At the DFT (r2SCAN) level, delta-Ni3Nb shows a mean E_vac for a set of vacancies of 1.69 eV.